{"compound": "interstitial C near the interface of HfO2/SiO2 on Si(001) (model 2)", "system": "0.1 Å into the amorphous SiO2 from interface 3, the second interface of SiO2 with HfO2, bonded to 2 O + 1 Si at charge +2, bonded to 1 Hf + 1 O + 1 Si at charge -1", "method": "HSE", "remark": "one site in one model; includes a wider rearrangement of the stack; this method missed its lab check", "E_t − E_v (0/-1), Si [eV]": 1.13, "CTL (0/-1) depth below the Si CBM [eV]": 0.00, "ε(0/-1) − E_VBM, a-HfO2 [eV]": 3.87, "E_C − E_t (0/-1, a-HfO2) [eV]": 1.68, "ε(0/-1) − E_VBM, a-SiO2 [eV]": 4.71, "E_C − E_t (0/-1, a-SiO2) [eV]": 2.76}
{"compound": "a single Al adatom at a close-packed step of Rh(100)", "method": "GGA-PBEsol", "first-neighbour Rh distance at the step foot [Å]": 2.46, "Bader charge at the step's foot [e]": 1.43, "Hirshfeld local magnetic moment magnitude at the bottom of the step [Bohr magnetons]": 0.00}